Task: estimate the r²SCAN result for a random bcc Mo0.917Nb0.083 alloy.
Answer: mean Bader charge of Mo -0.06 e and mean Bader charge of Nb 0.66 e

Q: What does r2SCAN+rVV10 give for Mo-substituted HfO₂ in the non-polar orthorhombic Pbcn structure with 6.25% dopant and 3.12% compensating vacancies, both on the cation sublattice (fully relaxed Hf₂₉Mo₂O₆₄ supercell, one special quasi-random structure)?
A: The mean Bader charge of Mo is 2.89 e, the mean Bader charge of Hf is 2.73 e and the mean Bader charge of O is -1.33 e.

Task: estimate the r2SCAN+rVV10 result for Mo-substituted ZrO₂ in the non-polar orthorhombic Pbcn structure with 12.5% dopant and 6.25% compensating vacancies, both on the cation sublattice (fully relaxed Zr₂₆Mo₄O₆₄ supercell, one special quasi-random structure).
Answer: mean Bader charge of Mo 2.88 e, mean Bader charge of Zr 2.69 e and mean Bader charge of O -1.27 e